{"formula": "the reaction Rh(CH2CHCHCH2)(Cp)* → Rh(Cp)* + CH2CHCHCH2* on Rh(111) precovered with 1.9 (Cp) per nm²", "case": "1.57 nm² cell", "xc": "harmonic transition-state theory on r2SCAN+rVV10//rev-vdW-DF2", "remark": "the same calculation in rev-vdW-DF2 missed its lab check on clean surfaces' barriers; the barrier may be too high, as the path starts above the reactants' lowest state; DFT didn't follow the whole path; the slab's lower magnetic state isn't used; may be too fast, as any rise to the separated fragments isn't counted", "decadic logarithm of the reactive sticking coefficient at 300 °C in the absence of blocking by the layer": -0.1}
{"formula": "*AlH → *Al + *H on the mixed Al/Ru-terminated RuAl(110) surface", "xc": "harmonic transition-state theory on optB88-vdW//rev-vdW-DF2", "remark": "the same calculation in rev-vdW-DF2 missed its lab check on barriers", "log10 kb (s⁻¹ per site, unit coverages) at 300 °C": 11.4}
{"formula": "α-cristobalite SiO2(101) surface with 4.9 NH2/nm²", "case": "reaction N-H* + SiH(NMe2)3 → N-SiH(NMe2)2* + HNMe2 (first ligand exchange), cell area 1.63 nm²", "xc": "HSE06-D3(BJ)//r2SCAN+rVV10", "remark": "the surface is metastable, as it has a lower form", "theoretical thin-slab band gap with surface states for the starting surface [eV]": 6.01, "slab HOMO energy vs. vacuum before reaction [eV]": -6.71, "vacuum-aligned lowest empty level of the slab before the surface reaction [eV]": -0.71, "theoretical gap between the highest occupied and lowest unoccupied levels of the thin slab at the transition state (surface states included) [eV]": 4.52, "theoretical band gap of the thin slab after the reaction step (surface states included, any gas-phase product removed) [eV]": 4.94, "post-reaction HOMO level of the slab relative to E_vac (any gaseous by-product removed) [eV]": -5.65}
{"formula": "wurtzite zinc oxide", "case": "Ag–Si complex (Ag(Zn)–Si(Zn)), charge +2, C1 symmetry, local vibrational mode: the 4th highest of 4, mostly of atoms other than the defect's Si", "xc": "DFT (r2SCAN)", "fraction of the mode's kinetic energy on an O atom 1.67 Å from the defect's Si (largest fraction among 3 such atoms)": 0.30, "proportion of the vibrational mode's kinetic energy carried by an O neighbour 1.67 Å away from the Si of the defect (2nd greatest share of 3 such neighbours)": 0.28, "fraction of the mode's kinetic energy on an O atom 1.67 Å from the defect's Si (3rd largest fraction among 3 such atoms)": 0.27, "squared amplitude of the normalised mass-weighted eigenvector on one O atom at a distance of 1.63 Å from the defect Si": 0.11, "fraction of the mode's kinetic energy localized on the defect's Si atom": 0.03}
{"formula": "B in the Cu (fcc) Σ7 (111) twist grain boundary", "case": "interstitial segregant, 2.58 atoms/nm² of boundary", "xc": "r2SCAN + Landauer transport", "remark": "this method missed its lab check on pure metals' clean boundaries; the solute changed the boundary's structure; may not be converged", "change in specific resistance relative to the clean grain boundary [fΩ m²]": 0.136, "RA [fΩ m²]": 0.240, "mean reflection coefficient for electrons [%]": 21.1, "Landauer conductance per unit area [×10¹⁵ S/m²]": 0.8803}
{"formula": "ZrSSe (Se-Zr-S from the top) on PtSe2 in the AbC CbA stacking", "case": "stacking sequence read from the bottom up, capital letters denote anions, lattice-matched by strain", "xc": "HSE06-D3(BJ) on r2SCAN+rVV10 geometries", "remark": "not checked against measurements", "dipole potential step (upper vacuum relative to lower vacuum) [mV]": -162.3}
{"formula": "disilicon dinitride oxide (Si2N2O)", "sg": "Cmc21", "case": "Al–Al complex (Al(Si)–Al(Si)), charge -1, spin 1/2, about C1 symmetry, nucleus: O with 1 Si at 1.59 Å and 1 Al at 1.70 Å, 2.81 Å from the atom with the most spin", "xc": "hybrid DFT (HSE06)", "PAW-sphere p spin population of the atom [electrons]": 0.012}
{"formula": "the gas-phase dissociative ionization e⁻ + Nb(tBu)Cl4 → NbCl4 + tBu⁺ + 2 e⁻", "xc": "PBE0-D3(BJ)//ωB97X-D3(BJ)", "remark": "not checked against measurements", "thermochemical threshold at 0 K [eV]": 7.85}
{"formula": "aqueous Si(OH)2F-GeH3 + F⁻ reaction (Si–Ge cleavage, SiGe cluster model)", "case": "3 additional explicit water molecules, 1 M etchant, associative mechanism", "xc": "r2SCAN-D4/SMD//B3LYP-D4", "remark": "this method missed its lab check", "relative Gibbs energy of the pre-reactive complex (25 °C, separated reactants as zero) [kJ mol⁻¹]": 0.4, "relative Gibbs energy of TS1 (Si-F formation, 25 °C, separated reactants taken as zero) [kJ mol⁻¹]": 18.8, "relative free energy ΔG of the adduct IM1 at 25 °C (separated reactants taken as zero) [kJ mol⁻¹]": 0.4, "relative free energy of TS2 at 25 °C (Si-Ge cleavage, separated reactants taken as zero) [kJ mol⁻¹]": 27.8, "free energy of intermediate 2, with the bond cleaved and a new group on the centre, relative to the isolated reactants at 25 °C [kJ mol⁻¹]": -4.2, "free energy of the H-transfer transition state TS3 relative to the isolated reactants at 25 °C [kJ mol⁻¹]": -7.3}
{"formula": "wurtzite AlN", "sg": "P63mc", "case": "Hf on Al's site next to Hf on Al's site, charge -1, spin 1/2, about Cs symmetry, nucleus: Al with 4 N at 1.85 to 1.91 Å, 3.34 Å from the atom with the most spin, mean of 2 alike", "xc": "PBEsol on HSE06 geometries", "remark": "the sign means little, as η is near 1", "aluminum-27 nuclear quadrupole coupling eQV_zz/h [MHz]": -2.98}
{"formula": "clean Si0.5Ge0.5(100)-p(2×2) with buckled dimers", "case": "Zn atom (in C2H5Zn; bonded to C, and to Ge of the surface) of reacted ZnEt2 (split into C2H5Zn (on Ge) and C2H5 (on Si)), adsorbed at an areal density of 0.82/nm²", "xc": "r2SCAN+rVV10", "remark": "one random arrangement of the alloy; other products may be lower", "r(Zn-C) [Å]": 1.94, "length of the Zn-Ge bond to the substrate [Å]": 2.36, "Δz above the uppermost heavy atom of the adsorbate-free surface [Å]": 1.5}
{"formula": "reaction MoH2(NH3)Cp2* → MoH2Cp2* + NH3* on Mo/N-terminated β-Mo2N(001)", "xc": "harmonic transition-state theory on RPBE//rev-vdW-DF2", "remark": "an adsorbate's ring lies on the surface, and has nearly left its metal; the barrier may be far too high, as the path may not begin at the reactant's lowest pose", "base-10 logarithm of the forward reaction rate constant in s⁻¹ at 200 °C": 5.4, "base-10 logarithm of the forward reaction rate constant in s⁻¹ at 300 °C": 6.8, "base-10 logarithm of the forward reaction rate constant in s⁻¹ at 400 °C": 7.8}